Calculated properties

At the r²SCAN+SOC level, Ta₂GeP [Pc] shows a mean density of states in a window of roughly ±0.4 eV centred on E_F of 0.522 states/eV per atom.

At the PET-OMat-S (machine-learned potential) level, Ti₅Pd₃ [P4/mmm] shows a formation energy per atom of -0.46 eV per atom.

At the optPBE-vdW level, HfTiAu2 [P4mm] (-2.25% biaxial strain in the (001) plane) shows a volume per atom of 18.2 Å^3/atom.

At the GFN1-xTB (tight binding) level, Sn3SiGe4 [Pm] shows a highest Gamma-point phonon wavenumber of the calculated cell of 344.6 cm-1 and a ΔE_mix vs. Pmna SnGe and Pmna SiGe of 7.964 meV atom⁻¹.

At the GFN1-xTB (tight binding) level, In3BP4 [P-4m2] shows a K_0 of 81 GPa.

At the optB86b-vdW level, MoTi₃C₂Si₂ [Pmm2] shows a calculated VBM–CBM gap of 0.00 eV.

At the DFT (PBEsol) level, HfNb3C4 [Pm-3m] shows a mean density of states in a window of roughly ±0.2 eV centred on E_F of 0.313 states/eV per atom.

At the optB86b-vdW level, Ti₃NbB₄ [Cm] (remark: doubtful: it includes the strain energy of another functional's geometry) shows a formation energy per atom of -0.85 eV per atom.

At the r2SCAN meta-GGA level, Pd2CuZn [P-1] shows a volume per atom of 13.8 Å^3/atom.

At the MACE-MPA-0+D3(BJ) (machine-learned potential) level, AlNbO₄ (aluminum orthoniobate) [Cmmm] shows a lowest ω_opt(Γ) (< 0 if imaginary) of 50.19 cm-1.

According to r²SCAN+SOC, Sc₂RuMg₂ [I4/mmm] has a formation energy per atom of -0.36 eV per atom.

According to rev-vdW-DF2, epsilon-indium(II) selenide (uniaxial strain ∥ [0001]: -1%) has a volume per atom of 29.7 Å^3/atom.

According to optPBE-vdW, CrMn2Ni [Fm-3m] (+3.6% biaxial strain in the (001) plane, other dimensions held) (remark: doubtful) has a net spin moment of 1.13 μB/atom.

According to HSE06 hybrid DFT, CGe₂Si₅ [R3m] (remark: doubtful: it includes the strain energy of another functional's geometry) has a formation energy per atom of 0.28 eV per atom.

According to AM05, CoAu [P4/nmm] has a calculated VBM–CBM gap of 0.00 eV.

At the PET-MAD-S 1.6 (machine-learned potential) level, K2CdZnF6 [Fm-3m] shows an arithmetic mean of the Voigt and Reuss shear moduli of 28.53 GPa, a Hill Young's modulus E_H of 75.80 GPa, an elastic constant C11 of 135.6 GPa, an elastic constant C12 of 42.69 GPa, an elastic constant C44 of 20.35 GPa and a Poisson's ratio (Hill) of 0.329.